DFT-r2SCAN run on ZrGeF6 (R3) finished: ΔEf = -3.25 eV/atom
DFT-PBEsol run on YRhH3 (Pm-3m) finished: ΔEf = -0.66 eV/atom
r2SCAN+rVV10 run on LiPa7P4S12 (P1) finished: ΔEf = -1.57 eV/atom
r2SCAN+rVV10 run on SrAlGeH (P3m1) finished: ΔEf = -0.63 eV/atom